Calculated properties

Formula, Symmetry, Method, Remark, Energy of mixing from VCuAs and VReAs in the P4/nmm structure [meV/atom]
V4CuRe3As4, I4mm, HSEsol, doubtful: the cell and its end members may not have kept one structure, -65.58